Compound & Space group & Case & Functional & Remark & Result \\
\hline
a-InGaZnO (In:Ga:Zn = 1:3:2) & - & Ga atom (bonded to 5 O; 3.46 Å from the defect) at interstitial H (charge -1; as a hydroxyl; nearest metals Zn at 2.3 Å, Ga at 2.4 Å, Ga at 2.4 Å, In at 2.8 Å and In at 3.2 Å) & r2SCAN & not checked against measurements; a learned potential made the glass; metals trap two of the electrons, and in HSE06 such forms are almost never as stable as charge +1; includes a lasting rearrangement of the glass; without the cell's charged background, about 0.2 eV higher per unit of positive charge; with the core hole its sign may differ & initial-state ΔBE(Ga 1s) vs. the Ga mean in the defect-free film 0.35 eV; initial-state gallium 1s core-electron binding energy minus that of the same atom without the defect 0.22 eV \\
amorphous In-Ga-Zn oxide (In:Ga:Zn = 1:4:1) & - & Ga atom (bonded to 4 O; 3.66 Å from the defect) at an O vacancy (charge 0; the missing O was bonded to 1 In and 1 Ga; nearest metals Ga at 1.6 Å, In at 1.7 Å, Ga at 2.8 Å, Zn at 3.0 Å and Ga at 3.7 Å) & LAK on r2SCAN geometries & such values missed their lab check; a learned potential made the glass & ⁷¹Ga NMR quadrupolar coupling parameter C_Q -12.5 MHz \\
bare Ni(100) slab & - & surface Ni atom (bonded to 12 Ni; 1.7 Å below the surface's top heavy atom; one of 16 alike) & RPBE ΔSCF on r2SCAN+rVV10 geometries & about the mean of a spin-split line & XPS chemical shift of Ni 2p3/2 from the substrate component 0.03 eV \\
gas-phase dissociation CrO2HEt → CrO2H + C2H5 & - & - & CCSD(T)//ωB97X-D3(BJ) & not checked against measurements; some of this molecule's thresholds have a large triples correction & D_0 2.77 eV \\
InGaZnO4 & P2/m & Al on Zn's site next to Mg on Zn's site, Ga and Zn ordered in rows, charge +1, atom: O with 1 Al at 1.79 Å, 1 Ga at 1.92 Å and 1 Mg at 2.00 Å, 1.8 Å from the defect & r2SCAN & - & ground-state Bader charge of O -1.51 e; shift in the QTAIM atomic charge of O from its value in the defect-free crystal -0.21 e \\
a free-standing (100) film of 6 cation layers cut from θ (C2/m) Al2O3 & - & indexed on a 11.8 × 2.9 × 5.6 Å cell, 2×1 cell, with 2 HCl taken up on each face per 33 Å² cell & r2SCAN+rVV10 & not checked against measurements & surface stress component parallel to the 5.81 Å lattice vector (positive = tensile) 0.92 N/m; surface stress τ transverse to the 5.81 Å unit-cell edge (τ > 0 tensile) 0.87 N/m; abs. shear surface stress (along the 5.81 Å cell axis) 0.00 N/m \\
Mo(CH$_{3}$NCH$_{2}$)* on Si-terminated t-MoSi$_{2}$(112) & - & - & rev-vdW-DF2 & this method missed its lab check & formation energy relative to Mo(s), CH$_{4}$(g), NH$_{3}$(g) and H$_{2}$(g) 1.34 eV \\
Ir1 Sn1 Zr1 & P-62m & at the r2SCAN equilibrium geometry & PBEsol + Boltzmann transport with a constant mean free path & the same calculation in r2SCAN missed its lab check; so anisotropic that a polycrystal's value can lie far from the mean; numerically unsure, as it hardly conducts in one direction & 295 K ordinary Hall coeff. (low field, B along a, − for electrons, + for holes) 14.4 ×10⁻¹⁰ m³/C; normal Hall coefficient at 295 K in a weak magnetic field parallel to c (negative for n-type conduction) 111 ×10⁻¹⁰ m³/C; orientation-averaged normal Hall coefficient at 295 K (low field, negative for n-type conduction) 46.7 ×10⁻¹⁰ m³/C \\
Cu adatom on a free-standing 1T-ZrS$_{2}$ monolayer with a nearest-neighbour S divacancy across the layer, one vacancy in the top and one in the bottom face & - & adsorption site, 46-atom periodic sheet & HSE06+rVV10 on r2SCAN+rVV10 geometries & - & E$_{HOMO}$ vs. vacuum level on the side with the atom -5.22 eV; energy of the lowest unoccupied state referenced to the atom-side vacuum level -4.94 eV \\
surface reaction SiH(CH$_{3}$)$_{3}$_ads → SiH(CH$_{3}$)$_{2}$_ads + CH$_{3}$_ads over Co(0001) & - & - & harmonic transition-state theory on optB88-vdW//rev-vdW-DF2 & the same calculation in rev-vdW-DF2 missed its lab check on barriers; it probably has a faster way to split & log10(k$_{1}$/s⁻¹), forward step, T = 200 °C -3.9; log10(k$_{1}$/s⁻¹), forward step, T = 300 °C -1.3; log10(k$_{1}$/s⁻¹), forward step, T = 400 °C 0.5; base-10 logarithm of the per-site reverse rate constant in s⁻¹ at 300 °C and unit coverages -7.4; log10 of the reactive sticking coefficient at 300 °C -12.1 \\
Si(111), with one F on each top Si atom & - & Hf atom (in Cl3Hf; bonded to 3 Cl, and to 2 F of the surface) of reacted HfCl4 (split into Cl3FHf (with F from the slab, on F) and Cl (on Si)), coverage 0.87 per nm² & r2SCAN ΔSCF on r2SCAN+rVV10 geometries & not checked against measurements; an idealized termination; other products may be lower; less sure for a transition metal in a compound & Hf 4f7/2 core-level shift with respect to Hf bound to 4 Cl atoms in gaseous HfCl$_{4}$ -0.62 eV; Hf 4f7/2 initial-state shift vs. Hf bound to 4 Cl in HfCl$_{4}$(g) 0.37 eV; screening term in ΔE$_{B}$(Hf 4f7/2) relative to Hf bound to 4 Cl in HfCl$_{4}$(g) -0.99 eV \\
gas-phase dissociative ionization e⁻ + Ga(C5Me5)Me → Ga(C5Me5) + CH3⁺ + 2 e⁻ & - & - & B2GP-PLYP-D3(BJ)//ωB97X-D3(BJ) & not checked against measurements & E$_{th}$ (thermochemical, 0 K) 10.10 eV \\